{"formula": "LaCoC", "sg": "P21/c", "case": "(001) surface, 11.1 Å film", "xc": "DFT (r2SCAN)", "surface energy σ [J m⁻²]": 1.36}